Q: What does r²SCAN give for a Ga atom (bonded to 5 O at 1.89 to 2.06 Å) in amorphous Ga2O3 (defect-free, quenched sample 7) (remark: such values missed their lab check; a learned potential made the glass)?
A: The ⁷¹Ga C_Q is 16.3 MHz and the EFG tensor asymmetry is 0.26.

Q: What does LAK on r2SCAN geometries give for a Ga atom (bonded to 4 O; 3.98 Å from the defect) at an O vacancy holding one H (charge +1; as H on metal; the missing O was bonded to 1 In, 2 Ga and 1 Zn; nearest metals Ga at 1.9 Å, In at 2.4 Å, Zn at 2.5 Å, Ga at 2.6 Å and Ga at 3.5 Å) in amorphous In-Ga-Zn-O (In:Ga:Zn = 3:2:1) (remark: such values missed their lab check; a learned potential made the glass)?
A: The ⁷¹Ga C_Q is 13.2 MHz.

Task: estimate the HSE06 on r2SCAN geometries result for a Ga atom (bonded to 5 O; to 4 O without the defect; 3.86 Å from the defect) at interstitial H (charge -1; as a hydroxyl; nearest metals Ga at 2.5 Å, Zn at 2.6 Å, Zn at 2.7 Å, Ga at 2.7 Å and Ga at 3.6 Å) in amorphous Ga-Zn-O with Ga:Zn = 1:1 (remark: such values missed their lab check; a learned potential made the glass; metals trap two of the electrons; includes a lasting rearrangement of the glass).
Answer: ⁷¹Ga C_Q 19.1 MHz

Task: estimate the HSE06 on r2SCAN geometries result for a Ga atom (bonded to 4 O; 3.19 Å from the defect) at an O vacancy holding two H (charge 0; as two H on metals; the missing O was bonded to 1 In and 2 Ga; nearest metals Ga at 2.0 Å, Ga at 2.2 Å, In at 2.3 Å, Ga at 2.8 Å and Ga at 3.5 Å) in amorphous In-Ga-O with In:Ga = 1:2 (remark: such values missed their lab check; a learned potential made the glass; the sign means little, as η is near 1).
Answer: ⁷¹Ga C_Q 22.1 MHz

Q: What does r²SCAN give for a Ga atom (bonded to 4 O; 3.98 Å from the defect) at interstitial H (charge -1; as a hydroxyl; nearest metals Ga at 2.4 Å, Zn at 2.5 Å, Zn at 2.7 Å, Ga at 3.2 Å and Ga at 3.2 Å) in amorphous Ga-Zn-O with Ga:Zn = 2:1 (remark: such values missed their lab check; a learned potential made the glass; metals trap two of the electrons)?
A: The ⁷¹Ga C_Q is -8.0 MHz and the EFG tensor asymmetry is 0.70.

Task: estimate the r²SCAN result for a Ga atom (bonded to 6 O at 1.88 to 2.24 Å) in amorphous In-Ga-O with In:Ga = 1:5 (defect-free, quenched sample 8) (remark: such values missed their lab check; a learned potential made the glass).
Answer: ⁷¹Ga C_Q -22.8 MHz and EFG tensor asymmetry 0.33

Q: What does LAK on r2SCAN geometries give for a Ga atom (bonded to 4 O; 3.71 Å from the defect) at an O vacancy with one H 2.1 Å away (charge -1; as H on metal; the missing O was bonded to 1 Ga and 3 Zn; the metals nearest to the vacant site are Ga at 1.5 Å, Zn at 1.7 Å, Zn at 1.8 Å, Zn at 2.0 Å and Zn at 3.3 Å) in amorphous In-Ga-Zn-O (In:Ga:Zn = 1:1:2) (remark: such values missed their lab check; a learned potential made the glass; it may ionize in a larger cell; metals trap two of the electrons, and in HSE06 such forms are almost never as stable as charge +1)?
A: The ⁷¹Ga C_Q is 23.4 MHz.

Q: What does r²SCAN give for a Ga atom (bonded to 4 O; 3.84 Å from the defect) at interstitial H (charge -1; as a hydroxyl; nearest metals Ga at 2.4 Å, Zn at 2.4 Å, Zn at 2.8 Å, Zn at 3.0 Å and Zn at 3.1 Å) in amorphous Ga-Zn-O with Ga:Zn = 1:5 (remark: such values missed their lab check; a learned potential made the glass; metals trap two of the electrons, and in HSE06 such forms are almost never as stable as charge +1; includes a lasting rearrangement of the glass)?
A: The ⁷¹Ga C_Q is 20.5 MHz and the EFG tensor asymmetry is 0.67.

Task: estimate the r²SCAN result for a Ga atom (bonded to 4 O at 1.85 to 1.91 Å) in amorphous In-Ga-Zn-O (In:Ga:Zn = 3:1:1) (defect-free, quenched sample 8) (remark: such values missed their lab check; a learned potential made the glass; the sign means little, as η is near 1).
Answer: ⁷¹Ga C_Q -14.6 MHz and EFG tensor asymmetry 0.98

Q: What does r²SCAN give for a Ga atom (bonded to 5 O; 3.51 Å from the defect) at interstitial H (charge -1; as H on metal; nearest metals Ga at 1.7 Å, In at 1.9 Å, In at 2.3 Å, Zn at 3.2 Å and Ga at 3.5 Å) in amorphous In-Ga-Zn-O (In:Ga:Zn = 3:1:2) (remark: such values missed their lab check; a learned potential made the glass; usually not the lowest form at this charge; the sign means little, as η is near 1)?
A: The ⁷¹Ga C_Q is -7.9 MHz and the EFG tensor asymmetry is 0.92.

Task: estimate the r²SCAN result for a Ga atom (bonded to 4 O; 3.11 Å from the defect) at interstitial H (charge -1; as H on metal; nearest metals In at 1.8 Å, In at 2.2 Å, Zn at 2.4 Å, Ga at 3.1 Å and Ga at 3.3 Å) in amorphous InGaZnO4 (remark: such values missed their lab check; a learned potential made the glass; usually not the lowest form at this charge; includes a lasting rearrangement of the glass).
Answer: ⁷¹Ga C_Q -18.0 MHz and EFG tensor asymmetry 0.76

Q: What does HSE06 on r2SCAN geometries give for a Ga atom (bonded to 4 O at 1.82 to 1.86 Å) (the higher in coupling of 2 such) in amorphous In-Ga-Zn-O (In:Ga:Zn = 1:3:6) (defect-free, quenched sample 7) (remark: such values missed their lab check; a learned potential made the glass)?
A: The ⁷¹Ga C_Q is 12.5 MHz.

Task: estimate the HSE06 on r2SCAN geometries result for a Ga atom (bonded to 4 O at 1.80 to 1.88 Å) in amorphous Ga-Zn oxide (Ga:Zn = 1:2) (defect-free, quenched sample 6) (remark: such values missed their lab check; a learned potential made the glass; the sign means little, as η is near 1).
Answer: ⁷¹Ga C_Q -12.5 MHz

Task: estimate the HSE06 on r2SCAN geometries result for a Ga atom (bonded to 5 O; 3.75 Å from the defect) at an O vacancy holding one H (charge +1; as H on metal; the missing O was bonded to 4 In; nearest metals In at 2.2 Å, In at 2.2 Å, In at 2.4 Å, In at 2.6 Å and In at 3.6 Å) in amorphous In-Ga-O with In:Ga = 2:1 (remark: such values missed their lab check; a learned potential made the glass).
Answer: ⁷¹Ga C_Q 12.1 MHz

Q: What does LAK on r2SCAN geometries give for a Ga atom (bonded to 5 O; 3.31 Å from the defect) at interstitial H (charge +1; as a hydroxyl; nearest metals Ga at 2.3 Å, Ga at 2.5 Å, Ga at 2.5 Å, Ga at 2.9 Å and Zn at 3.0 Å) in amorphous In-Ga-Zn-O (In:Ga:Zn = 2:3:1) (remark: such values missed their lab check; a learned potential made the glass; includes a lasting rearrangement of the glass)?
A: The ⁷¹Ga C_Q is -14.7 MHz.

Task: estimate the LAK on r2SCAN geometries result for a Ga atom (bonded to 4 O; 1.74 Å from the defect) at an O vacancy holding two H (charge 0; as two H on metals; the missing O was bonded to 3 Ga; nearest metals Ga at 1.7 Å, Ga at 1.9 Å, Ga at 2.0 Å, Ga at 3.2 Å and Zn at 3.2 Å) in amorphous Ga-Zn-O with Ga:Zn = 5:1 (remark: such values missed their lab check; a learned potential made the glass; includes a lasting rearrangement of the glass).
Answer: ⁷¹Ga C_Q 15.7 MHz

Q: What does LAK on r2SCAN geometries give for a Ga atom (bonded to 4 O; 3.49 Å from the defect) at an O vacancy holding one H (charge -1; as H on metal; the missing O was bonded to 1 In and 2 Ga; nearest metals In at 1.8 Å, Ga at 1.8 Å, Ga at 2.4 Å, Ga at 3.2 Å and Ga at 3.3 Å) in amorphous In-Ga-Zn-O (In:Ga:Zn = 1:4:1) (remark: such values missed their lab check; a learned potential made the glass; metals trap two of the electrons, and in HSE06 such forms are almost never as stable as charge +1)?
A: The ⁷¹Ga C_Q is 14.5 MHz.

Task: estimate the r²SCAN result for a Ga atom (with a share of the trapped electrons; neighbours O at 1.85, 1.89 and 1.96 Å; nearest metal In at 2.63 Å; 1.43 Å from the defect) at an O vacancy (charge 0; the missing O was bonded to 1 In and 2 Ga; nearest metals Ga at 1.4 Å, In at 1.9 Å, Ga at 2.2 Å, In at 3.6 Å and Ga at 3.7 Å) in amorphous In-Ga oxide (In:Ga = 1:1) (remark: such values missed their lab check; a learned potential made the glass).
Answer: ⁷¹Ga C_Q 23.8 MHz and EFG tensor asymmetry 0.57